## NiPtF₆ (space group R-3, rhombohedral)
r2SCAN+U results
largest atomic moment: 1.74 μB
magnetisation: 0.24 T
lead of parallel spins over the best other order: 1 meV per magnetic atom
experiment: saturation moment per atom = 0.136 μB (LiSbF6 type, 4.2 K, magnetization vs 1/H)

## Ba₂FeUO₆ (space group I4/mmm, tetragonal)
r2SCAN+U results
lead of parallel spins over the best other order: -1.7 meV per magnetic atom

## A15 Cr₃Ge
r²SCAN results
calculated band gap: 0.00 eV
experiment: band gap = 0 eV (A15, a metal, no gap)

## SrSiF6 (space group R-3m)
r2SCAN0 results
volume: 11.4 Å³/atom

## K₂PdI₃Cl (space group Amm2, orthorhombic)
r2SCAN+rVV10 results
volume: 36.4 Å³/atom

## Ni5BSe2 (space group I4/mcm)
GGA-PBE results
calculated band gap: 0.00 eV

## CsFe(CO₃)₂ (space group R-3, rhombohedral)
HSE results
volume: 14.2 Å³/atom

## NaMgCoH₄ (space group I4mm, tetragonal), NSP calculation
r²SCAN results
energy of formation: -0.14 eV/atom

## WMoC (space group P31m)
r²SCAN results
shear modulus: 164 GPa
Young's modulus: 422 GPa

## LuYBi2 (space group R-3m)
r²SCAN results
net moment: 0.00 μB/atom

## monoclinic NaSbS₂
r²SCAN results
density: 3.56 g/cm³
energy above competing phases: -55 meV/atom
cohesive energy: 3.19 eV/atom
experiment: NaSbS2 (β, NaCl type, high-temperature modification, Fm-3m): density = 3.54 g/cm³ (directly measured, not X-ray density)

## RbSnCl3 (space group Pnma), no spin
r²SCAN results
density: 3.00 g/cm³
cohesive energy: 3.19 eV/atom